formula & symmetry & system & theory & remark & result \\
\hline
Pt4Au intermetallic & - & slab cut parallel to the (101) plane, roughly 10 Å in thickness, corresponding to a {531} face of the cubic parent & r2SCAN & - & WF 5.22 eV \\
ordered Mg0.2Hg0.8Te & Cm & - & PBEsol & - & theoretical highest occupied to lowest unoccupied eigenvalue gap 0.000 eV \\
Sc1 Se3 Si1 & R-3 & 2D slab, 4L & r2SCAN & - & orientationally averaged effective hole mass (harmonic average) 4.692 m0 \\
(100) Ag2 Hg1 I2 S1 surface & Cmc2_1 & film 20.3 angstroms in thickness & r2SCAN & - & specific surface energy 0.16 J/m2 \\
TiIr intermetallic & Cmcm & (010)-oriented surface, film 4.1 angstroms in thickness & SevenNet-l3i5 (machine-learned potential) & doubtful: the cells may differ in a second way, such as a distortion that only some of them made, so their differences needn't come from the stated change & specific surface energy 1.69 J/m2 \\
Sc3RhCo2 intermetallic & P4/mmm & (101)-oriented surface, film 8.9 angstroms in thickness & HSE06 & - & theoretical band gap E_g 0.00 eV \\
CoNiCu4 intermetallic & P3m1 & (11-20)-oriented surface, film 7.5 angstroms in thickness & HSE06 & - & density of states within about 0.2 eV of the Fermi energy 0.299 states/eV per atom; spin polarisation near the Fermi level -1.69 %; largest local magnetic moment (spin contribution) 2.278 μ_B \\
Hf3Fe2Ni intermetallic & P4/mmm & neutral Ni vacancy defect (Vac_Ni), 24-atom host supercell, chemical potentials taken from the elemental phases & HSE06 & doubtful: it includes the strain energy of another functional's geometry & E_form 1.21 eV \\
ordered Cu2ZnSiTe0.5Se3.5 & Cc & middle pair & vdW-DF-C09 & doubtful: it includes the strain energy of another functional's geometry & defect–defect interaction energy (negative if attractive) -0.046 eV \\
tantalum tungsten molybdenum nitride (TaW4MoN6) & P3m1 & neutral W vacancy defect (Vac_W) (site 1 of 4), supercell of 48 atoms & OFR2 & - & density of states within about 0.4 eV of the Fermi energy 0.564 states/eV per atom \\
ordered NaSe0.25S0.75 & P3m1 & - & PBEsol & - & volumetric mass density 2.482 g/cm^3; mean nearest-neighbor separation 2.558 Å; lattice constant a 4.506 Å; unit-cell parameter c 10.16 Å; average distance between each Se atom and its closest neighbour 2.312 Å; average distance between each S atom and its closest neighbour 2.209 Å \\
Pt2Cu intermetallic & Pnma & (001)-oriented surface, film 4.1 angstroms in thickness & PBEsol & - & density of states within about 0.2 eV of the Fermi energy 1.377 states/eV per atom \\